KAgBr$_2$ (P4/nmm)
functional: r2SCAN
density: 3.835 g/cm3
mean distance to the closest neighbouring atom: 2.818 angstrom
lattice parameter along the a axis: 5.201 angstrom
lattice constant c: 9.818 angstrom
average distance from the K site to its 14 nearest neighbors: 3.886 angstrom

tetragonal ZnLi2GeS4 (I-42m)
functional: r2SCAN
density: 2.953 g/cm3
mean distance to the closest neighbouring atom: 2.286 angstrom
lattice parameter along the a axis: 5.273 angstrom
lattice constant c: 11.33 angstrom
average distance from the S site to its 4 nearest neighbors: 2.343 angstrom
lab value: ZnLi2GeS4 (α, orthorhombic): density = 2.922 g/cm³ (X-ray density)